Within ωB97M-V//r2SCAN+rVV10, the reaction GeH4(g) + Cl* → GeH3* + HCl(g) (exchange with a surface group; the two bonds swap partners) at a surface Si atom on chlorine-terminated Si(110) surface (surface supercell of 1.25 nm²) (remark: not checked against measurements; includes a rearrangement after desorption; includes the strain of a crowded layer) is found to have a ΔE$_{des}$ of the gaseous product of -2.31 eV.
The reaction CH3* + H* → CH4(g) (recombinative desorption) at two neighbouring top atoms (Ga-CH3 and Ga-H) on GaN(0001) with co-adsorbed H on surrounding sites (H coverage of 3/4 monolayer, surface supercell of 1.05 nm²) was studied in rev-vdW-DF2//r2SCAN+rVV10 (remark: r2SCAN+rVV10 missed its lab check on barriers), where its E$_{act}$ equals 2.33 eV and its reverse activation energy from the adsorbed products equals 0.60 eV.
Within optB88-vdW//rev-vdW-DF2, CHNH(ads) → CH(ads) + NH(ads) on Ir(111) (remark: not checked against measurements) is found to have a reaction energy relative to isolated adsorbed species, without coadsorbate interactions of -0.53 eV.
Within r2SCAN ΔSCF on r2SCAN+rVV10 geometries, a Hf atom (bonded to 4 N) of gaseous tetrakis(ethylmethylamido)hafnium (Hf(NEtMe)4) (isolated molecular species) (remark: its lab check passed, but lacked some of these elements; less sure for a transition metal in a compound) is found to have a XPS chemical shift of Hf 4f7/2 vs. Hf bonded to 4 Cl in HfCl$_{4}$(g) of -4.13 eV, a ΔBE_initial(Hf 4f7/2) vs. Hf bonded to 4 Cl in HfCl$_{4}$(g) of -3.65 eV and a screening term in ΔE$_{B}$(Hf 4f7/2) relative to Hf bound to 4 Cl in HfCl$_{4}$(g) of -0.48 eV.